When a surface As atom (bonded to Ga and 2 In, and to Si of the adsorbate; 0.4 Å below the adsorbate-free surface's top heavy atom) beside reacted SiH2I2 (split into H2ISi (on As) and I (on In)) on pristine In₀.₅Ga₀.₅As (110) facet (0.69 nm⁻² coverage) is calculated with HSE06 ΔSCF on r²SCAN+rVV10 geometries (remark: its lab check passed, but had no case like this; the alloy is an ordered stand-in; its calibration, in a metal, may not carry over; other products may be lower), the BE(As 3d5/2) relative to E_vac of the surface prior to adsorption (single-line experimental calibration) is 46.07 eV.